Computed values

When HgNa2Rb3F9 in P-3m1, #164 is calculated with r²SCAN, the quadrupole coupling size (Hg) is 6.30 MHz and the highest NQR line (Hg) is 3.15 MHz.
When AlAuSc2 in P4/mmm, #123 is calculated with r²SCAN, the quadrupole coupling size (Au) is 61.0 MHz and the highest NQR line (Au) is 30.5 MHz.
We ran r²SCAN on AuRh5Sc2B2 in P4/mbm, #127 and found that its quadrupole coupling size (Au) is 50.5 MHz and its highest NQR line (Au) is 25.2 MHz.
When Sr2Pt3AuBi4 in P-4m2 is calculated with r2SCAN+rVV10, the quadrupole coupling size (Au) is 71.6 MHz and the highest NQR line (Au) is 35.8 MHz.